DFT results

GGA-PBE predicts that the (001) facet of krutaite (copper diselenide) (6.0 Å thick film) has an electronic DOS in a window of about ±0.2 eV centered on the Fermi energy of 0.841 states/eV per atom.
SCAN predicts that Ta2Hf2CN3 in P-6m2 has an electronic DOS in a window of about ±0.4 eV centered on the Fermi energy of 0.294 states/eV per atom.
GGA-PBE predicts that the (100) facet of intermetallic ZrCuInBi in P4/nmm, No. 129 (4.2 Å thick film) has an electronic DOS in a window of about ±0.2 eV centered on the Fermi energy of 0.536 states/eV per atom.
GGA-PBEsol gives Sn incorporated on the As sublattice in Cs₂SiAs₂ in Ibam, No. 72 (doped with 12.5% tin) a lattice parameter along the a axis of 7.596 Å, a unit-cell edge length b of 14.59 Å, a unit-cell parameter c of 6.501 Å, a doped-site bond distance d_avg, averaged over the 2 nearest neighbours of 2.630 Å and a change in average atomic volume of 3.163 %.
r²SCAN gives Ga incorporated on the Ti sublattice in TiO₂ (titanium dioxide) in Fd3̄m, No. 227 (substitution level 1/8) an energy of substitution of 6.62 eV.
HSE06@PBE predicts that the (100) surface of β-Ga2O3 in C2/m (11.9 Å film) has a theoretical band-gap energy of 3.97 eV. In experiments on bulk Ga2O3 (β, C2/m), the optical gap is 4.7 eV (single crystal, (100) face, UV transmission).
GGA-PBE gives a neutral O vacancy defect in delafossite LaCuO₂ (calculated in a cell of 32 atoms) a theoretical largest energy gap near the Fermi level of 1.450 eV and a theoretical gap between the highest occupied and lowest unoccupied levels of 1.450 eV.
GGA-PBE predicts that the (100) facet of Pd₄S (tetrapalladium sulfide) in P4̄2₁c, No. 114 (7.8 Å thick film) has an electronic DOS in a window of about ±0.2 eV centered on the Fermi energy of 0.744 states/eV per atom.
GGA-PBE predicts that YInH₆O₆ in P6̄, No. 174 (remark: doubtful) has a directional harmonic mean hole mass ⟨1/mh*⟩⁻¹ of 1.138 mₑ.
PBE+D3(BJ) predicts that the (110) facet of orthorhombic tridymite (silica) in C222₁, No. 20 (13.2 Å thick film) has an electron affinity χ of 4.99 eV. Experiment gives SiO2 (amorphous) an electron affinity of 0.9 eV (298 K).
EAM (force field) predicts that the (110) facet of intermetallic Ta₃MoCo₂ in Fmm2, No. 42 (4.3 Å thick film) has a γ_surf of 2.13 J/m2.
GGA-PBE gives Bi substituting for Te (site 1 of 3) in WMoSTe3 in P3m1 (1 in 12) (remark: doubtful: the moment doesn't fit the electron count, so bands are partly filled on this k-mesh) a theoretical gap between the highest occupied and lowest unoccupied levels of 0.000 eV.